{"compound": "splitting of surface-bound Rh(CH₃C(O)CHC(CH₂)O)(CO)₂ into surface-bound Rh(CO)₂ and CH₃C(O)CHC(CH₂)O on rhodium(100)", "method": "harmonic transition-state theory on rev-vdW-DF2", "remark": "this method missed its lab check on barriers", "lg(k_fwd/s⁻¹) at 200 °C": 8.7, "lg(k_fwd/s⁻¹) at 300 °C": 9.5, "lg(k_fwd/s⁻¹) at 400 °C": 10.0, "300 °C reverse rate constant per site at unit coverages, log10(k/s⁻¹)": 8.4}
{"compound": "reaction AlH3(N(CH3)3)* → AlH3* + N(CH3)3* on Ru(0001) precovered with 1.3 hfac per nm²", "system": "1.59 nm² cell, hfac: hexafluoroacetylacetonate", "method": "harmonic transition-state theory on r2SCAN+rVV10//rev-vdW-DF2", "remark": "the same calculation in rev-vdW-DF2 missed its lab check on clean surfaces' barriers; it may split as it lands; may be too fast, as any rise to the separated fragments isn't counted", "lg(k_fwd/s⁻¹) at 200 °C": -7.3, "lg(k_fwd/s⁻¹) at 300 °C": -3.8, "lg(k_fwd/s⁻¹) at 400 °C": -1.3}
{"compound": "dissociation step *HCOOH → *HCO + *OH on I/Mo(321) with 5.4 I atoms per nm² already on the surface", "system": "lateral cell area: 1.11 nm²", "method": "harmonic transition-state theory on rev-vdW-DF2", "remark": "this method missed its lab check on clean surfaces' barriers; the layer rearranges into a higher form than its reference, and a lower one may exist", "lg(k_fwd/s⁻¹) at 200 °C": 9.2, "lg(k_fwd/s⁻¹) at 300 °C": 9.9, "lg(k_fwd/s⁻¹) at 400 °C": 10.4, "300 °C reverse rate constant per site at unit coverages, log10(k/s⁻¹)": -3.8}
{"compound": "the reaction NiCl2* → NiCl* + Cl* on Al/Ni-terminated NiAl(110) precovered with 12.8 H per nm²", "system": "0.94 nm² cell", "method": "harmonic transition-state theory on optB88-vdW//rev-vdW-DF2", "remark": "the same calculation in rev-vdW-DF2 missed its lab check on clean surfaces' barriers; the layer rearranges into a higher form than its reference, and a lower one may exist; the barrier may be too high, as the path starts above the reactants' lowest state; the saddle has no imaginary mode on a rigid slab", "lg(k_fwd/s⁻¹) at 200 °C": 8.1, "lg(k_fwd/s⁻¹) at 300 °C": 8.9, "lg(k_fwd/s⁻¹) at 400 °C": 9.5}
{"compound": "reaction Ir(EtCp)(chd)* + O* → Ir(cyclo[C(CHCH3)CHCHCHCH])(chd)* + OH* on Ir(111) precovered with 5.0 O per nm²", "system": "1.61 nm² cell, chd: 1,3-cyclohexadiene", "method": "harmonic transition-state theory on rev-vdW-DF2", "remark": "this method missed its lab check on clean surfaces' barriers; an adsorbed state may be short-lived; may be too fast, as any rise to the separated fragments isn't counted", "log₁₀(k_1/s⁻¹), forward step, per site with θ = 1 for each adsorbed reactant, T = 200 °C": 2.2, "log₁₀(k_1/s⁻¹), forward step, per site with θ = 1 for each adsorbed reactant, T = 300 °C": 4.1, "log₁₀(k_1/s⁻¹), forward step, per site with θ = 1 for each adsorbed reactant, T = 400 °C": 5.5}
{"compound": "elementary step MoBr₄* → MoBr₃* + Br* on tetragonal MoSi₂(112) (Si termination) with N(CH₃)₂ pre-adsorbed at 4.0 per nm²", "system": "lateral cell area: 1.24 nm²", "method": "harmonic transition-state theory on rev-vdW-DF2", "remark": "this method missed its lab check on clean surfaces' barriers; an adsorbed state may be short-lived; the surface itself rearranges; the layer rearranges into a higher form than its reference, and a lower one may exist; the path may rise further; only an estimate, as no saddle converged; may be too fast, as any rise to the separated fragments isn't counted", "lg(k_fwd/s⁻¹) at 200 °C": 0.5, "lg(k_fwd/s⁻¹) at 300 °C": 2.0, "lg(k_fwd/s⁻¹) at 400 °C": 3.2}
{"compound": "splitting of H₂* into 2 H* on Al-terminated RuAl(100) with I precoverage of 5.6 per nm²", "system": "lateral cell area: 1.07 nm²", "method": "harmonic transition-state theory on optB88-vdW//rev-vdW-DF2", "remark": "the same calculation in rev-vdW-DF2 missed its lab check on clean surfaces' barriers; a stray imaginary mode, so a lower structure may lie near", "lg(k_fwd/s⁻¹) at 200 °C": -0.3, "lg(k_fwd/s⁻¹) at 300 °C": 1.4, "lg(k_fwd/s⁻¹) at 400 °C": 2.5}
{"compound": "reaction AlH3(N(CH3)3)* → AlH3* + N(CH3)3* on Al-terminated θ-CuAl2(001) precovered with 2.2 Me-amd per nm²", "system": "1.83 nm² cell, Me-amd: N,N'-dimethylacetamidinate", "method": "harmonic transition-state theory on r2SCAN+rVV10//rev-vdW-DF2", "remark": "the same calculation in rev-vdW-DF2 missed its lab check on clean surfaces' barriers; the layer has a lower arrangement that the search missed; the layer rearranges into a higher form than its reference, and a lower one may exist; no saddle, and the path may rise further; may be too fast, as any rise to the separated fragments isn't counted", "lg(k_fwd/s⁻¹) at 200 °C": 3.3, "lg(k_fwd/s⁻¹) at 300 °C": 5.0, "lg(k_fwd/s⁻¹) at 400 °C": 6.2, "common logarithm of the reaction probability per surface collision from the gas phase at 300 °C, layer blocking not included": -2.0}
{"compound": "reaction AlH3(N(CH3)3)* → AlH3* + N(CH3)3* on Al/Ir-terminated IrAl(110) precovered with 2.9 CH2CHCH2 per nm²", "system": "lateral cell area: 1.02 nm²", "method": "harmonic transition-state theory on r2SCAN+rVV10//rev-vdW-DF2", "remark": "the same calculation in rev-vdW-DF2 missed its lab check on clean surfaces' barriers; a bond is so stretched that an adsorbate may be little more than its pieces; the barrier may be far too high, as the path may not begin at the reactant's lowest pose; only an estimate, as no saddle converged; may be too fast, as any rise to the separated fragments isn't counted", "lg(k_fwd/s⁻¹) at 200 °C": 4.6, "lg(k_fwd/s⁻¹) at 300 °C": 6.2, "lg(k_fwd/s⁻¹) at 400 °C": 7.3}
{"compound": "dissociation of adsorbed CH₂CHCH into adsorbed C₂H₂ and CH₂ on the Al-terminated Ni₂Al₃(10-11) surface", "method": "harmonic transition-state theory on r2SCAN+rVV10//rev-vdW-DF2", "remark": "the same calculation in rev-vdW-DF2 missed its lab check on barriers", "lg(k_fwd/s⁻¹) at 200 °C": 2.2, "lg(k_fwd/s⁻¹) at 300 °C": 4.1, "lg(k_fwd/s⁻¹) at 400 °C": 5.4, "300 °C reverse rate constant per site at unit coverages, log10(k/s⁻¹)": 0.0}
{"compound": "reaction Al(CH3CH(CH2)CH3)3* → Al(CH3CH(CH2)CH3)2* + CH3CH(CH2)CH3* on Al/Sc-terminated Al3Sc(111) precovered with 2.0 acac per nm²", "system": "2.03 nm² cell, acac: acetylacetonate", "method": "harmonic transition-state theory on rev-vdW-DF2", "remark": "this method missed its lab check on clean surfaces' barriers; the layer rearranges into a higher form than its reference, and a lower one may exist; may be too fast, as any rise to the separated fragments isn't counted", "lg(k_fwd/s⁻¹) at 200 °C": 9.2, "lg(k_fwd/s⁻¹) at 300 °C": 9.9, "lg(k_fwd/s⁻¹) at 400 °C": 10.4, "common logarithm of the reaction probability per surface collision from the gas phase at 300 °C, layer blocking not included": -2.0}
{"compound": "SiHF* → SiH* + F* on Si-terminated ZrSi₂(021) (c < a < b)", "method": "harmonic transition-state theory on rev-vdW-DF2", "remark": "this method missed its lab check on barriers; the barrier may be too low, as DFT didn't follow the whole path", "lg(k_fwd/s⁻¹) at 200 °C": 7.4, "lg(k_fwd/s⁻¹) at 300 °C": 8.3, "lg(k_fwd/s⁻¹) at 400 °C": 8.9, "300 °C reverse rate constant per site at unit coverages, log10(k/s⁻¹)": 5.1}